When hexagonal SrAgP(10-10) grown on cubic MgSe(100) is calculated with r²SCAN+rVV10, the work of separation is 0.47 J/m², the shortest distance across is 2.60 Å and the interface dipole is 0.09 eV. When orthorhombic AuSn4(010) grown on cubic GaP(110) is calculated with r²SCAN+rVV10 (remark: this method failed a lab check: work of separation), the work of separation is 0.79 J/m². We ran r²SCAN on Y on amorphous HfO2 (remark: a learned potential made the glass) and found that its work function of the parted electrode is 3.078 eV. We ran r²SCAN+rVV10 on P21/m MoTe2(001) on P4/mmm BaNb7O9(001) and found that its work of separation is 0.79 J/m², its shortest distance across is 3.43 Å and its contact potential is 3.44 eV. When largely disordered Tl3Pt on an amorphous ZrO2 substrate, with 7 interfacial O atoms per nm² is calculated with r²SCAN (remark: a learned potential made the glass; this method failed its lab check), the effective work function is 5.560 eV. We ran r²SCAN with HSE06 band edges on VPd2/CdTe(001) (remark: this method failed its lab check) and found that its electron barrier is 0.37 eV and its hole barrier is 0.87 eV. We ran r²SCAN with HSE06 band edges on YCu2/CdTe(001) (remark: this method failed its lab check) and found that its electron barrier is 0.26 eV and its hole barrier is 0.98 eV. We ran r²SCAN+rVV10 with HSE06 band edges on cubic Bi4Si3O12(100) covered by hexagonal BeO(11-20) and found that its valence offset (film less substrate) is -0.71 eV. When TaIr3/CdS(0001) is calculated with r²SCAN, the interface energy is 1.34 J/m². We ran r²SCAN+rVV10 on orthorhombic Ag3Sn(001) grown on hexagonal Zr(10-11) and found that its work of separation is 2.88 J/m², its shortest distance across is 2.95 Å and its contact potential is 0.56 eV. When Pm-3n Nb3Pt(110) on F-43m ZnS(110) is calculated with r²SCAN+rVV10, the shortest distance across is 2.40 Å and the interface dipole is -0.77 eV. We ran r²SCAN+rVV10 with HSE06 band edges on Pb(111)/1L-GeS (remark: this method failed a lab check: a barrier's change between two contacts, against spectra) and found that its electron barrier is 0.824 eV and its hole barrier is 1.575 eV. When ScPd2Ga/AlP(001) is calculated with r²SCAN, the interface energy is 0.32 J/m². We ran HSE06+SOC on the interface of Al0.25In0.75P with GaAs on a (001) GaAs substrate and found that its electron barrier from the first layer into the second is -0.201 eV, its hole barrier from the first layer into the second is -0.497 eV, its theoretical first layer's gap is 2.002 eV and its theoretical second layer's gap is 1.304 eV. We ran dielectric-dependent PBE0 on the amorphous CaZrO3/GaN insulator-semiconductor interface (remark: a learned potential made the glass) and found that its theoretical insulator gap is 5.851 eV. When tetragonal W5Si3(101) grown on orthorhombic SnWO4(010) is calculated with r²SCAN+rVV10 (remark: this method failed a lab check: work of separation), the work of separation is 1.73 J/m².